Calculated properties

Ti$_3$Mn$_3$InSb (space group Amm2, #38) by AM05 (remark: doubtful) -> electronic DOS in a window of about ±0.2 eV centered on the Fermi energy 0.892 states/eV per atom, spin polarization ratio near the Fermi energy -12.70 %, maximum local spin moment 2.304 Bohr magnetons